{"formula": "FeCdGe2As4", "sg": "I-4", "xc": "r2SCAN", "mean density of states in a window of roughly ±0.2 eV centred on E_F [states/eV per atom]": 0.129, "spin polarization near the Fermi level [%]": -26.24, "maximum local spin moment [μ_B]": 3.273}
{"formula": "Hg2Sn2STe3", "sg": "Pmmm", "case": "lattice fixed to that of Pb2Sn2STe3", "xc": "AM05", "mean density of states in a window of roughly ±0.2 eV centred on E_F [states/eV per atom]": 0.413}
{"formula": "ScNiAl2", "sg": "Cmcm", "case": "under uniaxial strain of +3.6% in the [100] direction, other dimensions fixed", "xc": "LDA", "mean density of states in a window of roughly ±0.2 eV centred on E_F [states/eV per atom]": 0.485}
{"formula": "FeNiS", "sg": "P-3m1", "xc": "SOGGA", "mean density of states in a window of roughly ±0.2 eV centred on E_F [states/eV per atom]": 0.830}
{"formula": "BaPd2Sb2", "sg": "I4/mmm", "xc": "HSE06", "mean density of states in a window of roughly ±0.2 eV centred on E_F [states/eV per atom]": 0.359}
{"formula": "Ca2N2S", "sg": "C2/c", "xc": "MS-PBEl", "mean density of states in a window of roughly ±0.2 eV centred on E_F [states/eV per atom]": 0.468}
{"formula": "Ti3Nb3Pt2", "sg": "R32", "xc": "PBEsol", "mean density of states in a window of roughly ±0.2 eV centred on E_F [states/eV per atom]": 0.651}
{"formula": "Pt3NiGe4", "sg": "Pm", "xc": "r2SCAN+rVV10", "mean density of states in a window of roughly ±0.2 eV centred on E_F [states/eV per atom]": 0.287}
{"formula": "MnZn", "sg": "P4/mmm", "xc": "optB88-vdW", "mean density of states in a window of roughly ±0.2 eV centred on E_F [states/eV per atom]": 0.716, "mean Fermi speed [10⁵ m/s]": 4.028, "spin polarization near the Fermi level [%]": -42.53, "maximum local spin moment [μ_B]": 2.864, "measured": "Mn0.50Zn0.50 (alloy, β1, CsCl type, Pm-3m): ordered moment 3.4 μB (for Mn, canted, total Mn moment, neutron diffraction)"}
{"formula": "Y2Hf3N4", "sg": "P-3m1", "case": "on the lattice of Sc2Hf3N4", "xc": "HSEsol", "remark": "doubtful", "mean density of states in a window of roughly ±0.2 eV centred on E_F [states/eV per atom]": 0.229}
{"formula": "TiCrP", "sg": "P-62m", "xc": "PBEsol", "mean density of states in a window of roughly ±0.2 eV centred on E_F [states/eV per atom]": 0.540}
{"formula": "NiCo6In", "sg": "P4/mmm", "case": "on the lattice of NiCo6Al", "xc": "HSE06", "mean density of states in a window of roughly ±0.2 eV centred on E_F [states/eV per atom]": 0.268, "spin polarization near the Fermi level [%]": -31.98, "maximum local spin moment [μ_B]": 2.057}
{"formula": "Au4Zn4Ge", "sg": "I4/mmm", "xc": "HSE12s", "mean density of states in a window of roughly ±0.2 eV centred on E_F [states/eV per atom]": 0.247}
{"formula": "GeSiC3", "sg": "Imm2", "case": "at a pressure of 2.5 GPa", "xc": "GFN1-xTB (tight binding)", "mean density of states in a window of roughly ±0.2 eV centred on E_F [states/eV per atom]": 0.064}
{"formula": "InGa3PNSb2", "sg": "Pmm2", "xc": "r2SCAN-L", "mean density of states in a window of roughly ±0.2 eV centred on E_F [states/eV per atom]": 0.172}
{"formula": "VNb3C2N2", "sg": "P3m1", "xc": "r2SCAN+rVV10", "mean density of states in a window of roughly ±0.2 eV centred on E_F [states/eV per atom]": 0.567}
{"formula": "Au3VO4", "sg": "I-42m", "xc": "SCAN+rVV10", "mean density of states in a window of roughly ±0.2 eV centred on E_F [states/eV per atom]": 0.361}
{"formula": "BaO2", "sg": "I41/amd", "xc": "mTASK", "mean density of states in a window of roughly ±0.2 eV centred on E_F [states/eV per atom]": 1.338}
{"formula": "PtCu5In4", "sg": "P3m1", "xc": "PBEsol", "remark": "doubtful", "mean density of states in a window of roughly ±0.2 eV centred on E_F [states/eV per atom]": 0.418}
{"formula": "TiIrCuIn", "sg": "F-43m", "case": "+0.8% biaxial strain parallel to (111)", "xc": "vdW-DF3-opt1", "mean density of states in a window of roughly ±0.2 eV centred on E_F [states/eV per atom]": 0.852, "mean Fermi speed [10⁵ m/s]": 2.869}
{"formula": "CaAgTe2", "sg": "P4/mmm", "xc": "BLYP", "mean density of states in a window of roughly ±0.2 eV centred on E_F [states/eV per atom]": 0.519, "mean Fermi speed [10⁵ m/s]": 4.958}
{"formula": "YCrFeCoC", "sg": "Pmmm", "case": "-1.5% biaxial strain parallel to (001)", "xc": "optPBE-vdW", "mean density of states in a window of roughly ±0.2 eV centred on E_F [states/eV per atom]": 0.835, "spin polarization near the Fermi level [%]": -17.50, "maximum local spin moment [μ_B]": 1.337}
{"formula": "CuAgIrBr6", "sg": "R3", "case": "-1.2% biaxial strain parallel to (0001)", "xc": "rVV10", "mean density of states in a window of roughly ±0.2 eV centred on E_F [states/eV per atom]": 0.873, "strain-induced change in total energy [meV per atom]": 1.680, "avg. in-plane stress (+ = tension) [GPa]": -0.889}
{"formula": "LaNiSn2", "sg": "Cmcm", "case": "+1.6% biaxial strain parallel to (001)", "xc": "TASK", "mean density of states in a window of roughly ±0.2 eV centred on E_F [states/eV per atom]": 0.398}
{"formula": "Ti3Rh2Cu2Al", "sg": "Pmm2", "case": "+2.4% biaxial strain in the (001) plane, other dimensions held", "xc": "PBEsol", "mean density of states in a window of roughly ±0.2 eV centred on E_F [states/eV per atom]": 0.946, "avg. in-plane stress (+ = tension) [GPa]": 6.074}
{"formula": "PtMoSe3Te", "sg": "Pm", "xc": "rev-vdW-DF2", "mean density of states in a window of roughly ±0.2 eV centred on E_F [states/eV per atom]": 0.615}
{"formula": "Sc3NiZn2", "sg": "P-3m1", "case": "at a pressure of 3 GPa", "xc": "vdW-DF2", "mean density of states in a window of roughly ±0.2 eV centred on E_F [states/eV per atom]": 0.763}
{"formula": "BaCaRh4In2", "sg": "P2/m", "case": "+2.4% biaxial strain parallel to (001)", "xc": "r2SCAN", "mean density of states in a window of roughly ±0.2 eV centred on E_F [states/eV per atom]": 0.718, "strain-induced change in total energy [meV per atom]": 8.450, "avg. in-plane stress (+ = tension) [GPa]": 2.312}
{"formula": "beta-niobium subcarbide", "sg": "P-31m", "case": "sheared by +1.12% between the [11-20] and [1-100] axes", "xc": "r2SCAN-L", "mean density of states in a window of roughly ±0.2 eV centred on E_F [states/eV per atom]": 0.433}
{"formula": "tungsten telluride", "sg": "P63mc", "case": "lattice fixed to that of PtTe2", "xc": "v2-sregTM", "remark": "doubtful: the average over energy may be far from the value at the Fermi level itself, and can even change the other way", "mean density of states in a window of roughly ±0.2 eV centred on E_F [states/eV per atom]": 0.736}
{"formula": "LaCuO3", "sg": "R-3c", "xc": "PBEsol", "mean density of states in a window of roughly ±0.2 eV centred on E_F [states/eV per atom]": 0.268}
{"formula": "Cr4Al3", "sg": "I4/mmm", "case": "+1.6% biaxial strain parallel to (001)", "xc": "LDA", "remark": "doubtful", "mean density of states in a window of roughly ±0.2 eV centred on E_F [states/eV per atom]": 0.556, "spin polarization near the Fermi level [%]": 15.31, "maximum local spin moment [μ_B]": 1.066}